Computed values

a mean-field microkinetic model on r²SCAN+rVV10//rev-vdW-DF2 (worse than guessing on published processes) gives the thermal Ir ALD process (precursor: (1,5-cyclooctadiene)(ethylcyclopentadienyl)iridium(I), reactants: O2 then H2, substrate: Ir(211)) (doses: 10 Pa for 2 s then 100 Pa for 10 s then 100 Pa for 10 s, with 5 s purges, cod: 1,5-cyclooctadiene) (remark: this model missed its lab check; every site acts as a step edge in the model; the precursor already loosens a ligand as it lands; the model has no sink for the precursor's carbon, so any that stays limits growth; no growth of Ir, with solid C favoured; that may be false, as this functional puts deposition too far uphill) a net areal density of Ir atoms added per cycle at 100 °C of 0.00 atoms/nm². a mean-field microkinetic model on r²SCAN+rVV10//rev-vdW-DF2 (worse than guessing on published processes) predicts that thermal ALD of IrSi on Si-terminated IrSi(011) (axes b < a < c) from IrH(PF3)4, then SiHCl3, then H2 (doses: 10 Pa for 2 s then 100 Pa for 10 s then 100 Pa for 10 s, with 5 s purges) (remark: this model missed its lab check; growth from the precursor alone may be false; some by-products' volatility is assumed; saturation is unsure, as dense layers rebuild the surface; no growth of IrSi; that may be false, as this functional puts deposition too far uphill; not yet steady) has a net areal density of Ir atoms added per cycle at 400 °C of 0.018 atoms/nm².